DFT (r2SCAN) predicts that a Ga atom (bonded to 4 O and 1 H; to 5 O without the defect; 1.74 Å from the defect) at an O vacancy with one H 2.9 Å away (charge -1; as H on metal; the missing O was bonded to 4 Ga; the metals nearest to the vacant site are Ga at 1.4 Å, Ga at 1.5 Å, Ga at 2.4 Å, Ga at 3.5 Å and Ga at 3.8 Å) in a-In-Ga-O (cation ratio In:Ga = 1:5) (remark: such values missed their lab check; a learned potential made the glass; metals trap two of the electrons, and in HSE06 such forms are almost never as stable as charge +1) has a quadrupole interaction constant C_Q of the ⁷¹Ga nucleus of 19.1 MHz and an electric-field-gradient (EFG) asymmetry η of 0.24.